First-principles data

1. aminated m-HfO₂(001) with 3.8 bridging NH₂/nm² and 3.8 bridging OH/nm², reaction O-H* + HfCl4 → O-HfCl3* + HCl at a full inhibitor layer of aniline (bound by aniline + NH2* → C6H6N* + NH3; 3.8 per nm²), 1.06 nm² cell, gas at 10 Pa: transition-state theory on rev-vdW-DF2//r2SCAN+rVV10 (remark: not checked against measurements; from a constrained structure, not a true saddle; the slab has a lower form; the true top may be higher; with estimated vibrations) log10 of the net rate per site in s⁻¹ at 150 °C, for this reaction in the absence of competing ones -20.5, log10 of the net rate per site in s⁻¹ at 250 °C, for this reaction in the absence of competing ones -16.8, log10 of the net rate per site in s⁻¹ at 350 °C, for this reaction in the absence of competing ones -14.2